Calculated properties

formula	symmetry	method	result	measured
tetragonal KPbO<sub>2</sub>F	P4/mbm, No. 127	HSE06	calculated minimum direct energy gap 0.62 eV	-
CrVO4-type TiPO4	Cmcm	HSE06	calculated minimum direct energy gap 3.32 eV; ρ 3.50 g/cm³	-
InRhI6	R-3	HSE06	calculated minimum direct energy gap 1.27 eV	-
monoclinic LuHfNbO<sub>6</sub>	Cc, No. 9	HSE06	calculated minimum direct energy gap 5.05 eV; ρ 8.59 g/cm³; formation energy with respect to competing phases 42 meV per atom	-
rhombohedral AuSiP	R3m, No. 160	r2SCAN	calculated minimum direct energy gap 1.28 eV	-
monoclinic NaIO<sub>4</sub>	P2<sub>1</sub>/c, No. 14	HSE06	calculated minimum direct energy gap 3.06 eV; ρ 4.63 g/cm³	NaIO4 (tetragonal, I41/a): density 4.12 g/cm³ (single crystal)
tetragonal CsAuCl3 perovskite	I4/mmm	HSEsol	calculated minimum direct energy gap 1.58 eV; ρ 4.84 g/cm³; formation energy with respect to competing phases -11 meV per atom	-
rhombohedral TlFe<sub>2</sub>CrO<sub>6</sub>	R3, No. 146	r²SCAN+U	calculated minimum direct energy gap 1.57 eV	-